HSE06 gives a neutral Ge-on-Si antisite (site 5 of 14) in GeSi7 (space group P1) (32-atom cell, Si-rich) (remark: doubtful: it includes the strain energy of another functional's geometry) a defect formation enthalpy ΔHf of 0.02 eV.

HSE06 gives a neutral N interstitial in HfTi7N8 (space group Cmmm) (32-atom cell, from the pure elements) (remark: doubtful: it includes the strain energy of another functional's geometry) a defect formation enthalpy ΔHf of 3.57 eV.